DFT results

Task: estimate the DFT-PBEsol result for Ga2PSb (P-4m2).
Answer: shear modulus (Hill average) 38.89 GPa, Young's modulus (Hill average) 97.18 GPa, elastic constant C11 123.8 GPa, elastic constant C12 24.55 GPa, elastic constant C13 45.58 GPa and elastic constant C33 103.0 GPa

Task: estimate the PET-OMat-S (machine-learned potential) result for Al4NiCu3 (R3, #146).
Answer: shear modulus (Hill average) 23.78 GPa, Young's modulus (Hill average) 67.06 GPa, elastic constant C11 150.2 GPa, elastic constant C12 111.2 GPa, elastic constant C13 109.5 GPa and elastic constant C33 158.7 GPa

Q: What does MACE-MPA-0 (machine-learned potential) give for SnPtAlLi (F-43m, #216) (lattice fixed to that of LiMgPtSn)?
A: The shear modulus (Hill average) is 2.35 GPa, the Young's modulus (Hill average) is 6.98 GPa, the elastic constant C11 is 83.57 GPa, the elastic constant C12 is 71.98 GPa, the elastic constant C44 is 1.15 GPa and the Poisson's ratio (Hill average) is 0.485.

Task: estimate the DFT-PBE result for layered hexagonal scandium nitride.
Answer: shear modulus (Hill average) 70.11 GPa, Young's modulus (Hill average) 183.7 GPa, Poisson's ratio (Hill average) 0.310, longitudinal speed of sound in a polycrystal 8.387 km/s and transverse speed of sound in a polycrystal 4.400 km/s